Calculated properties

bare Cu(111) as against amorphous SiO2 with 4.1 × 10¹⁴ OH/cm², initial uptake of MoCl5 after the inhibitor trimethoxy(propyl)silane (100 Pa; a full layer wherever it stays), under 10 Pa of precursor / transition-state theory on optB88-vdW//r2SCAN+rVV10 (no better than guessing on published processes) (remark: r2SCAN+rVV10 missed its lab check on sticking probabilities; first steps on ideal surfaces, not a film's selectivity; one patch of a glass that a learned potential made; the slab has a lower form; this approach missed its lab check on selectivity; uptake on Cu(111) may be too high; uptake on SiO2 may be too low) / orders of magnitude by which uptake on Cu(111) is faster than on SiO2 at 250 °C 21.3 / orders of magnitude by which uptake on Cu(111) is faster than on SiO2 at 400 °C 17.6 / orders of magnitude by which uptake on Cu(111) is faster than on SiO2 at 550 °C 0.3